Simulation summary

When antimony at the iron position (Sb_Fe) in FeNa6S4 in P63mc (1 of 4 replaced) is calculated with PBEsol, the electronic density of states near the Fermi level (within about 0.4 eV) is 0.275 states/eV per atom, the near-E_F spin polarization is -83.99 %, the net spin magnetisation per cell is 11.01 μB and the largest local magnetic moment (spin contribution) is 2.997 μB.
When Ti4C3O in Cmmm is calculated with LDA, the electronic density of states near the Fermi level (within about 0.4 eV) is 0.327 states/eV per atom.
When Si2C in I41/amd is calculated with r²SCAN, the electronic density of states near the Fermi level (within about 0.4 eV) is 0.140 states/eV per atom.
We ran HSE06 on boron at the carbon position (B_C) in Sc5C in R-3m (1 of 4 replaced) and found that its electronic density of states near the Fermi level (within about 0.4 eV) is 0.901 states/eV per atom.
When palladium at the aluminum position (Pd_Al) in AlV3 in Pm-3n (1 of 8 replaced) is calculated with PBEsol, the electronic density of states near the Fermi level (within about 0.4 eV) is 1.366 states/eV per atom and the largest local magnetic moment (spin contribution) is 0.000 μB.
When magnesium at the silver position (Mg_Ag) in SnAg2Au in P4/mmm (1 of 16 replaced) is calculated with PBEsol, the electronic density of states near the Fermi level (within about 0.4 eV) is 0.303 states/eV per atom.
We ran r²SCAN on platinum at the palladium position (Pt_Pd) (site 2 of 5) in Pd14NbSc in P4/mmm (1 of 28 replaced) and found that its electronic density of states near the Fermi level (within about 0.4 eV) is 0.911 states/eV per atom.
When Sr5As3 in P63/mcm is calculated with r²SCAN, the electronic density of states near the Fermi level (within about 0.4 eV) is 0.247 states/eV per atom.
We ran r2SCAN+rVV10 on Pd2Si in P31m and found that its electronic density of states near the Fermi level (within about 0.4 eV) is 0.198 states/eV per atom.
We ran optB88-vdW on barium at the strontium position (Ba_Sr) (site 1 of 3) in Au3Sr7 in P63mc (7.14% Ba doping) and found that its electronic density of states near the Fermi level (within about 0.4 eV) is 0.850 states/eV per atom.
We ran PBEsol on cadmium at the cobalt position (Cd_Co) in ZrCo2Si2 in I4/mmm (10% Cd doping) and found that its electronic density of states near the Fermi level (within about 0.4 eV) is 0.622 states/eV per atom.
When Hf3ZrTi2N6 in P4/mmm is calculated with PBEsol, the electronic density of states near the Fermi level (within about 0.4 eV) is 0.380 states/eV per atom.
We ran r²SCAN on Ga substituting for B (7-fold site) in NiB4 in R-3m (1 in 52) and found that its electronic density of states near the Fermi level (within about 0.4 eV) is 0.158 states/eV per atom.
We ran SG4 on Pd8Ti in I4/mmm and found that its electronic density of states near the Fermi level (within about 0.4 eV) is 0.937 states/eV per atom.
When indium at the silver position (In_Ag) (site 6 of 6) in CuAg2 in P3m1 (1 of 24 replaced) is calculated with r²SCAN, the electronic density of states near the Fermi level (within about 0.4 eV) is 0.284 states/eV per atom.
We ran r2SCAN+SOC on Zr3Mo3N4 in R32 and found that its electronic density of states near the Fermi level (within about 0.4 eV) is 0.474 states/eV per atom.
When a neutral missing gallium atom (V_Ga) (site 3 of 3) in Ga8RhSc2 in Cmmm (33-atom host supercell) is calculated with PBEsol, the electronic density of states near the Fermi level (within about 0.4 eV) is 0.356 states/eV per atom.
When Pd5Ni3Se8 in C2/m is calculated with PBEsol, the electronic density of states near the Fermi level (within about 0.4 eV) is 0.614 states/eV per atom and the energy relative to the composition-weighted average of PdSe and NiSe in their P63/mmc forms is 22.95 meV per atom.
We ran rev-vdW-DF2 on As substituting for S (site 4 of 4) in TaWS4 in R3m (1 in 16) and found that its electronic density of states near the Fermi level (within about 0.4 eV) is 0.357 states/eV per atom.
We ran r2SCAN+SOC on Sc2CuGa2 in P4/mbm and found that its electronic density of states near the Fermi level (within about 0.4 eV) is 0.591 states/eV per atom.
When W substituting for Nb in Heusler NbCo2Al in Fm-3m (1 in 8) is calculated with PBEsol, the electronic density of states near the Fermi level (within about 0.4 eV) is 0.562 states/eV per atom, the near-E_F spin polarization is -3.23 %, the net spin magnetisation per cell is 16.73 μB and the largest local magnetic moment (spin contribution) is 1.054 μB.
When sulfur at the carbon position (S_C) (site 3 of 3) in Al2TaTi4C3 in R3m (1 of 12 replaced) is calculated with PBEsol, the electronic density of states near the Fermi level (within about 0.4 eV) is 0.363 states/eV per atom.
When W substituting for Ti (4-fold site) in ZrTi2NiSi4 in Pm (12.5% W) is calculated with HSE06, the electronic density of states near the Fermi level (within about 0.4 eV) is 0.371 states/eV per atom.
When TiNbIr2Co2 in Amm2 is calculated with r²SCAN, the electronic density of states near the Fermi level (within about 0.4 eV) is 0.659 states/eV per atom and the energy relative to the composition-weighted average of NbIrCo and TiIrCo in their P63/mmc forms is -5.287 meV per atom.